Simulation summary

Q: What does HSE06, with r2SCAN's spin-orbit correction give for monoclinic BiGa7Al24N32 (space group #8) (wavelength: 405, thickness: 1000, diameter: 30, bias: 2, gap: HSE06, bands: semilocal)?
A: The computed photodiode band gap is 2.68 eV.

Q: What does r2SCANh, with r2SCAN's spin-orbit correction give for monoclinic In7SbSi8O28 (space group #5) (wavelength: 310, thickness: 1000, diameter: 30, bias: 2, gap: own, bands: semilocal)?
A: The computed photodiode band gap is 3.34 eV.